crystal & symmetry & method & remark & mixing enthalpy with respect to P4/mmm PdCoIn4 and P4/mmm PdCuIn4 [meV/atom] \\
\hline
Pd-Co-Cu-In compound Pd2CoCuIn8 & #139 & r2SCAN & doubtful & -8.451 \\